First-principles data

compound; symmetry; case; functional; remark; result
(010)-oriented HgSn3SbP surface; P2_1/m, no. 11; 4.0 Å film; r²SCAN; -; ionization energy 4.51 eV
Sn3PtS4Se4; P1, no. 1; Va(Se)^{0} (site 1 of 4), 24-atom cell, from the pure elements; PET-OMAD-S+D3(BJ) (machine-learned potential); -; formation energy 1.52 eV
MnFeGe; P-62m; -; r²SCAN; -; "density of states within about 0.4 eV of the Fermi level 0.578 states/eV per atom; spin polarisation near the Fermi level -59.72 %; largest spin moment on one atom 3.294 μB"
ordered Hg0.25Zn0.75S0.75Se0.25; R3m, no. 160; Hg(S)^{0} (site 3 of 3), 32-atom cell, from the pure elements; HSE; -; formation energy 3.38 eV
B20 NiSi; P2_13, no. 198; -; PBEsol+DMFT; -; "largest lasting moment of a d shell in the paramagnet 0.039 μB; largest instantaneous moment of a d shell 0.964 μB"
L12 FePt3; Pm-3m, no. 221; Pb(Pt), 1 in 24; r²SCAN+rVV10; "not the ground state; doubtful: it includes the strain energy of another functional's geometry"; substitution energy 1.28 eV
Y5SnS4; I4/m, no. 87; -; r²SCAN+D3(BJ)-ATM; -; volume 22.8 Å³/atom
InAl6P7; I-4m2, no. 119; In(i)^{0}, 28-atom cell; r²SCAN; -; calculated gap between filled and empty levels 0.000 eV
orthorhombic Cu2ZnGeS4; -; P(S) (site 1 of 3), 1 in 16; GGA-PBEsol; -; substitution energy 1.18 eV
(100)-oriented alpha-V2O5 surface; -; 5.3 Å film; r²SCAN+D3(BJ)-ATM; -; surface energy 0.47 J/m2
Pt4NiAl4Co; Amm2, no. 38; -; GGA-PBEsol; -; volume 13.4 Å³/atom
(0001)-oriented Ag3InGa3 surface; P6_3/mmc, no. 194; 7.1 Å film; r²SCAN; -; work function 4.28 eV
CaMgCu; P-62m; (10-10) surface, 13.0 Å film; r²SCAN; -; "mean distance to the nearest neighbour 2.847 Å; distance between the film's outermost nuclei 11.86 Å; shortest distance between two atoms 2.719 Å"
SrPdF6; R-3, no. 148; Pd(i)^{0}, 32-atom cell, from the pure elements; TM; doubtful: it includes the strain energy of another functional's geometry; formation energy 1.33 eV
(110)-oriented IrPtNi3Al5 surface; P4mm, no. 99; 6.2 Å film; r²SCAN; -; surface energy 1.71 J/m2
(110)-oriented Tl2RuCl2Br4 surface; C2/m, no. 12; 11.3 Å film; r²SCAN; -; electron affinity 5.94 eV
(11-20)-oriented VTlF2 surface; R-3m, no. 166; 4.9 Å film; HSE; -; net magnetic moment 0.75 μB/atom
BaAuGe; -; (11-20) film, about 9 Å thick (on the ordered crystal's own axes), with La for the outermost Ba; HSE; -; density of states within about 0.2 eV of the Fermi level 0.498 states/eV per atom
Ru2Si; C2/m; (001) surface, 21.7 Å film; HSE12s; -; density of states within about 0.2 eV of the Fermi level 0.426 states/eV per atom
In6TeS2Se3; Cm, no. 8; isolated sheet, 2 layers; r²SCAN+D3(BJ); -; "mean distance to the nearest neighbour 2.603 Å; height between the outermost atoms 14.16 Å; mean spacing of the layers 8.522 Å"
(100)-oriented Zr3CoGe2 surface; Pnma, no. 62; 10.6 Å film; r²SCAN; -; "mean distance to the nearest neighbour 2.526 Å; distance between the film's outermost nuclei 10.36 Å; shortest distance between two atoms 2.352 Å"
Co4SnSb12; Im-3, no. 204; -; GGA-PBEsol; -; density of states within about 0.4 eV of the Fermi level 0.357 states/eV per atom
(010)-oriented MgSc5Se6 surface; C2/m, no. 12; 17.2 Å film; GAM; -; density of states within about 0.2 eV of the Fermi level 0.607 states/eV per atom
La3Pd; Cmcm, no. 63; La(Pd)^{0}, 24-atom cell, Pd-rich; GGA-PBEsol; -; formation energy 2.66 eV
YSc2Cu; Cmcm, no. 63; -; rMS-RPBEl; -; density of states within about 0.4 eV of the Fermi level 1.059 states/eV per atom
Hf2GaN; R-3m, no. 166; -; GGA-PBEsol; -; elastic Debye temperature 369.9 K
Na4CoO4; P-1, no. 2; Va(Na)^{0} (site 1 of 4), 36-atom cell; N12; not the ground state; "net spin moment of the cell 15 μB; largest spin moment on one atom 2.837 μB"
ordered In0.1Ga0.5Al0.4P0.6Sb0.4; Cm, no. 8; -; HSE; doubtful: it includes the strain energy of another functional's geometry; energy of mixing from In3Al2P3Sb2 and Ga3Al2P3Sb2 in the R3m structure -2.403 meV/atom
MgVGe; P4/nmm; neutral V vacancy, 24-atom cell; r²SCAN+D3(BJ); -; density of states within about 0.4 eV of the Fermi level 0.578 states/eV per atom
(10-10)-oriented Mg3Y3Cu2Ga surface; P-62m, no. 189; 12.9 Å film; GGA-PBEsol; -; surface energy 1.28 J/m2
Hf5TiN5; C2/m; (100) surface, 9.4 Å film; HSE; -; density of states within about 0.2 eV of the Fermi level 0.349 states/eV per atom
(100)-oriented Ti4N3 surface; I4/mmm, no. 139; 4.2 Å film; HISS; doubtful: it includes the strain energy of another functional's geometry; surface energy 1.72 J/m2